DFT results

formula	space group	case	method	κ_l,avg at T = 300 K (r²SCAN) [W/mK]	r2SCAN BTE phonon thermal conductivity κ_ph in the direction of poorest heat conduction at 300 K [W/mK]	max-to-min anisotropy ratio of the phonon thermal conductivity at 300 K from r²SCAN BTE calculations	⟨Γ/ω⟩ (phonon BTE, r2SCAN, 300 K) [%]	off-diagonal fraction κ_OD/κ_L at 300 K (BTE, r2SCAN) [%]
Cs₈AuIn₈Ga₃	R-3c	temperature: 300	Boltzmann equation in r2SCAN	0.23	0.22	1.06	6.40	35.96
LiLaPt2O4	P42/mmc	temperature: 300	Boltzmann equation in r2SCAN	9.5	6.17	2.60	1.84	3.28